DFT results

tetrataenite (FeNi) / DFT-LDA (remark: doubtful: it includes the strain energy of another functional's geometry) / ΔH_mix from the Fm-3m end members Fe and Ni 28.65 meV atom⁻¹